First-principles data

Within rev-vdW-DF2, tetragonal PbSnO₂ (lead tin oxide) [P4mm, tetragonal] is found to have a ΔH_f of -1.36 eV atom⁻¹.
Within DFT (LDA), LaI3 [R-3] is found to have a ΔH_f of -1.89 eV atom⁻¹. As measured, LaI3 (Cmcm) has a formation enthalpy of -669.4 kJ/mol.
cubic Pb₈C₆SnGe [F-43m, cubic] was studied in DFT-PBEsol (remark: doubtful: it includes the strain energy of another functional's geometry), where its ΔH_f equals 1.36 eV atom⁻¹.
Within MACE-MPA-0 (machine-learned potential), cubic Cd₃HgTe₄ (cadmium mercury telluride) [P-43m, cubic] is found to have a ΔH_f of -0.42 eV atom⁻¹.
monoclinic InGa₃AsPSb₂ [Cm, monoclinic] was studied in SevenNet-l3i5 (machine-learned potential), where its ΔH_f equals -0.22 eV atom⁻¹.
Within DFT-PBEsol, orthorhombic In₂Al₂PSb₃ [Pmm2, orthorhombic] is found to have a ΔH_f of -0.13 eV atom⁻¹.
triclinic Ga₂ScInO₆ (gallium scandium indium oxide) [P1, triclinic] was studied in SevenNet-0 (machine-learned potential), where its ΔH_f equals -2.15 eV atom⁻¹.
orthorhombic Ba₂SrTi₃O₉ (barium strontium titanium oxide) [Cmmm, orthorhombic] was studied in DFT (LDA) (remark: doubtful: it includes the strain energy of another functional's geometry), where its ΔH_f equals -3.48 eV atom⁻¹.
Within PET-OMat-S+D3(BJ) (machine-learned potential), rhombohedral In₃Ga₂As₃Sb₂ [R3m, rhombohedral] is found to have a ΔH_f of -0.11 eV atom⁻¹.
Within SevenNet-0 (machine-learned potential), MgCdSSe [P3m1] is found to have a ΔH_f of -0.98 eV atom⁻¹.
Sc2InN3 [P-3m1] was studied in DFT-r2SCAN, where its ΔH_f equals -1.41 eV atom⁻¹.
InGa3As3Sb [Cm] was studied in MACE-MPA-0 (machine-learned potential), where its ΔH_f equals -0.26 eV atom⁻¹.
cubic Zr₄Ni₂N (zirconium nickel nitride) [Fd-3m, cubic] was studied in MACE-MPA-0 (machine-learned potential), where its ΔH_f equals -0.79 eV atom⁻¹.
Within DFT-r2SCAN, monoclinic AlGa₅NP₂As₃ [Cm, monoclinic] is found to have a ΔH_f of -0.44 eV atom⁻¹.
Within r2SCAN+rVV10, Ge2BiSb3Te8 [Pm] (remark: doubtful: it includes the strain energy of another functional's geometry) is found to have a ΔH_f of -0.12 eV atom⁻¹.
TaVN2 [P-6m2] was studied in DFT-PBEsol, where its ΔH_f equals -1.33 eV atom⁻¹.